First-principles data

r2SCAN+rVV10 gives PaCe₃K₄S₈ (space group R-3m, No. 166) a magnitude of the Ce spin magnetic moment with spin-orbit coupling of 1.05 μ_B, a magnitude of the Pa spin magnetic moment with spin-orbit coupling of 1.03 μ_B and a net spin moment with SOC of 4.83 μB per formula unit. r2SCAN+rVV10 gives MnPbCaSe₃ (space group Cmcm, No. 63) a magnitude of the Mn spin magnetic moment with spin-orbit coupling of 4.10 μ_B. r2SCAN+U gives monoclinic WO₂ a magnitude of the W spin magnetic moment with spin-orbit coupling of 0.68 μ_B. DFT-r2SCAN predicts that IrMn₂ (space group Pnma, No. 62) has a magnitude of the Mn spin magnetic moment with spin-orbit coupling of 3.64 μ_B. r2SCAN+U gives CrBiNa₂F₈ (space group Cmmm, No. 65) a magnitude of the Cr spin magnetic moment with spin-orbit coupling of 2.38 μ_B and a net spin moment with SOC of 3.00 μB per formula unit. r2SCAN+U gives PuCoPb₂O₆ (space group C2/m, No. 12) a magnitude of the Co spin magnetic moment with spin-orbit coupling of 2.55 μ_B, a magnitude of the Pu spin magnetic moment with spin-orbit coupling of 1.98 μ_B and a net spin moment with SOC of 4.88 μB per formula unit. DFT-r2SCAN predicts that MnCoTlSe₃ (space group P2₁/m, No. 11) has a magnitude of the Co spin magnetic moment with spin-orbit coupling of 2.18 μ_B and a magnitude of the Mn spin magnetic moment with spin-orbit coupling of 3.82 μ_B. DFT-r2SCAN predicts that SnPtNi₄ (space group P6/mmm, No. 191) has a magnitude of the Ni spin magnetic moment with spin-orbit coupling of 0.57 μ_B, a magnitude of the Pt spin magnetic moment with spin-orbit coupling of 0.14 μ_B and a net spin moment with SOC of 2.19 μB per formula unit. DFT-r2SCAN predicts that IrCoSi (space group P4/nmm, No. 129) has a magnitude of the Co spin magnetic moment with spin-orbit coupling of 1.39 μ_B, a magnitude of the Ir spin magnetic moment with spin-orbit coupling of 0.38 μ_B and a net spin moment with SOC of 1.68 μB per formula unit. DFT-r2SCAN gives Ga₂Ir₃Fe (space group P4/mmm, No. 123) a magnitude of the Fe spin magnetic moment with spin-orbit coupling of 3.38 μ_B and a net spin moment with SOC of 4.36 μB per formula unit. r2SCAN+U predicts that PbCoS₂O₈ (space group C2/m, No. 12) has a magnitude of the Co spin magnetic moment with spin-orbit coupling of 2.63 μ_B. DFT-r2SCAN gives Hf₂ULi₂S₆ (space group C2/m, No. 12) a magnitude of the U spin magnetic moment with spin-orbit coupling of 2.15 μ_B. r2SCAN+U gives OsNiBi₂O₈ (space group P-1, No. 2) a magnitude of the Ni spin magnetic moment with spin-orbit coupling of 1.58 μ_B. DFT-r2SCAN predicts that NpSr₂K₃O₆ (space group C2/m, No. 12) has a magnitude of the Np spin magnetic moment with spin-orbit coupling of 1.71 μ_B and a net spin moment with SOC of 1.88 μB per formula unit. DFT-r2SCAN gives Ba2Pt3RhO12 (space group R-3m) a magnitude of the Pt spin magnetic moment with spin-orbit coupling of 0.16 μ_B, a magnitude of the Rh spin magnetic moment with spin-orbit coupling of 0.76 μ_B, a magnitude of the O spin magnetic moment with spin-orbit coupling of 0.17 μ_B and a net spin moment with SOC of 0.35 μB per formula unit. DFT-r2SCAN predicts that Ti₄CBi₂ (space group Pbam, No. 55) has a magnitude of the Ti spin magnetic moment with spin-orbit coupling of 0.14 μ_B and a net spin moment with SOC of 0.84 μB per formula unit.